Simulation summary

compound; symmetry; experiment; method; calculated density [g/cc]; mean nearest-neighbor separation [Å]; a-axis lattice constant [Å]; length of lattice vector c [Å]; minimum distance from Zr to any other atom [Å]
dizirconium silicide (Zr2Si); P6_3/mmc; Zr2Si (C16, I4/mcm): density 6 g/cm³; r²SCAN; 6.151; 2.797; 4.792; 5.716; 2.767